DFT results

Calculations on the (111) surface of Sr2SnO4 (Pbam) with r2SCAN yield an adsorption energy of whole H2 in r2SCAN of -0.11 eV.
Calculations on the (010) surface of MgGeTa2Mo2O12 (Cmmm) with r2SCAN yield an adsorption energy of whole H2 in r2SCAN of -0.11 eV.
Calculations on a LaN2(1 0 -1) slab (C2/c, monoclinic) with r2SCAN yield an adsorption energy of whole H2 in r2SCAN of -0.14 eV.
With r2SCAN, we obtain for the (0001) surface of MoGaAl (P3212) an adsorption energy of whole H2 in r2SCAN of -0.47 eV.
Calculations on an In6LiRh5(0 0 1) slab (Pmmn, orthorhombic) with r2SCAN yield an adsorption energy of whole H2 in r2SCAN of -0.06 eV.
With r2SCAN, we obtain for a Mo2NaO12P3(01-12) slab (R-3c, rhombohedral) an adsorption energy of whole H2 in r2SCAN of -0.43 eV.
With r2SCAN, we obtain for a C2CrTi(10-14) slab (R-3m, rhombohedral) an adsorption energy of whole H2 in r2SCAN of -0.15 eV.
With r2SCAN, we obtain for a hexagonal tantalum disilicide(0001) slab an adsorption energy of whole H2 in r2SCAN of -0.60 eV.
With r2SCAN, we obtain for an AgCd4Li3Rh4Sn4(1 1 0) slab (P-43m, cubic) an adsorption energy of whole H2 in r2SCAN of -0.33 eV.
Calculations on a La7O12Y(1 1 -1) slab (C2/c, monoclinic) with r2SCAN yield an adsorption energy of whole H2 in r2SCAN of -0.10 eV.
Calculations on the (100) surface of MoO2 (Pnma) with r2SCAN yield an adsorption energy of whole H2 in r2SCAN of -0.25 eV.
With r2SCAN, we obtain for an AlBr3La3(1 1 0) slab (I4132, cubic) an adsorption energy of whole H2 in r2SCAN of -0.22 eV.